Calculated properties

formula; space group; theory; remark; highest Γ-point phonon frequency [cm⁻¹]
GeGa2Te4; R-3m; DFT-LDA; without LO-TO splitting; 172